A 2D form of bismoclite (bismuth chloride oxide) (1 layer) was studied in PBE+D3(BJ), where its theoretical Eg^dir equals 3.480 eV. Experimentally, bulk BiOCl (P4/nmm) has a smallest direct gap of 3.5 eV (298 K, optical absorption).

Within GGA-PBE, Pb_Li (site 2 of 2) in Li2ZrTeO6 (R3, No. 146) (25% Pb) is found to have a unit-cell parameter a of 5.490 Å, a c-axis lattice parameter of 14.09 Å, an average nearest-neighbor distance at the 3-coordinate dopant site of 2.460 Å and a ΔV_atom/V_atom of 10.94 %.

Within GGA-PBE, neutral Vac_Zr (site 3 of 3) in Hf3Zr3N4O6 (Cm, No. 8) (32-atom cell) is found to have a total spin magnetic moment of the cell of 4 μB and a largest local magnetic moment (spin contribution) of 0.941 μB.

Li8SiGeO8 (Amm2, No. 38) was studied in GGA-PBEsol (remark: doubtful), where its hole conductivity effective mass (directional harmonic mean) equals 2.864 mₑ.

InAl3C3 (P-6m2, No. 187) was studied in PET-OMAD-S (machine-learned potential), where its elastic constant C44 equals 17.37 GPa and its ν (Hill average) equals 0.367.

Within PET-MAD-S 1.6+D3(BJ) (machine-learned potential), gamma-CuI (F-43m) is found to have a formation energy from the elements of -0.33 eV/atom. In experiments on it, the formation enthalpy is -67.8 kJ/mol (marshite, 298 K).

Within SevenNet-l3i5 (machine-learned potential), lithium indium oxide (I41/amd, No. 141) is found to have a formation energy from the elements of -1.72 eV/atom.

Within rev-vdW-DF2, the (100) TaNiSi2 surface (Pmn21, No. 31) (6.1 Å film) is found to have a workfunction of 4.67 eV.

Within MACE-MPA-0 (machine-learned potential), La2Si3N4O3 (P-421m) is found to have an elastic constant C44 of 70.81 GPa, a ν (Hill average) of 0.280, a longitudinal sound velocity vl (polycrystalline) of 7.352 km/s, a transverse wave speed cT in a polycrystalline solid of 4.061 km/s and an elastic-constant Debye temperature TD of 571.9 K.

Within GGA-PBE, L12 lanthanum tristannide is found to have a N(E) within ~0.4 eV of EF of 0.502 states/eV per atom.

Within RPBE, tetragonal zirconium dioxide is found to have a theoretical energy gap of 4.02 eV. In the lab, it shows a band gap of 5.8 eV (tetragonal).

the (010) Na2MnCl4 surface (Pbam, No. 55) (5.9 Å film) was studied in BLYP, where its conduction band minimum below the vacuum level equals 3.03 eV.

Within r²SCAN, the (100) TiVGe2Si2 surface (C2, No. 5) (4.2 Å film) is found to have a workfunction of 4.39 eV.

The (10-10) surface of GaAl (R-3m) (8.4 Å film) was studied in PBE+D3 (remark: doubtful: it includes the strain energy of another functional's geometry), where its surface formation energy equals 0.81 J m⁻².

Within revPBE, a (101) slab of titanium dihydride (about 8 Å thick, with Cl for the outermost H) is found to have a N(E) within ~0.2 eV of EF of 0.401 states/eV per atom.

CaCdS2O8 (Amm2, No. 38) was studied in GGA-PBEsol, where its theoretical Eg^dir equals 4.062 eV.